unsupported 8-cation-layer ZrO₂ (011) slab cleaved from the monoclinic P21/c phase, NH₃ adsorbed on both faces, 1 per 38 Å² on each by one-shot HSE06 on r2SCAN+rVV10 orbitals and geometries (remark: not checked against measurements; sensitive to the arrangement of H; the k-mesh can miss a band edge) -> electron affinity (from the bulk band edge, mean of both faces) 1.53 eV
a free-standing (111) film of 5 cation layers cut from monoclinic (P21/c) HfO2, with 1 × (O replaced by 2 Cl) on each face per 49 Å² cell by one-shot HSE06 on r2SCAN+rVV10 orbitals and geometries (remark: not checked against measurements; the k-mesh can miss a band edge) -> electron affinity (from the bulk band edge, mean of both faces) 3.34 eV